First-principles data

HSE06 hybrid DFT predicts that interstitial H next to interstitial N in wurtzite AlN (P63mc) (charge -1, spin 1/2, about Cs symmetry, nucleus: N with 1 H at 1.01 Å and 3 Al at 1.78 to 1.95 Å, part of the defect, 2.0 Å from the atom with the most spin) (remark: this charge is never the stable one) has an isotropic ¹⁴N hyperfine coupling a of 109 MHz, an axial ¹⁴N hyperfine coupling b (A∥ = a + 2b) of 8.95 MHz, a quadrupole coupling eQVzz/h of ¹⁴N of 3.64 MHz, a field-gradient asymmetry η of 0.31, a net spin on the atom (in its Voronoi cell) of 0.174 electrons and a net s spin on the atom (in its PAW sphere) of 0.036 electrons.
DD-PBE0 on HSE06 geometries predicts that a pair made of a N monovacancy and a Si-on-N antisite defect (VN–SiN) in beta-Si3N4 (charge +1, spin 1/2, on the N site with 3 Si at a mean 1.73 Å and the N site with 3 Si at a mean 1.74 Å, about C1 symmetry, nucleus: N with 3 Si at 1.74 to 1.79 Å, 4.32 Å from the atom with the most spin) has an isotropic ¹⁴N hyperfine coupling a of 20.8 MHz, an axial ¹⁴N hyperfine coupling b (A∥ = a + 2b) of 2.10 MHz, a quadrupole coupling eQVzz/h of ¹⁴N of -2.38 MHz and a net spin on the atom (in its Voronoi cell) of 0.042 electrons.
PBEsol on HSE06 geometries gives N on Ga's site in wurtzite GaN (P63mc) (charge +1, spin 1/2, about C3v symmetry, nucleus: N with 1 N at 1.45 Å and 3 Ga at 2.04 to 2.14 Å, 1.45 Å from the atom with the most spin, mean of 3 alike) an isotropic ¹⁴N hyperfine coupling a of 2.32 MHz, an axial ¹⁴N hyperfine coupling b (A∥ = a + 2b) of 2.75 MHz, a quadrupole coupling eQVzz/h of ¹⁴N of 4.95 MHz and a net spin on the atom (in its Voronoi cell) of 0.049 electrons.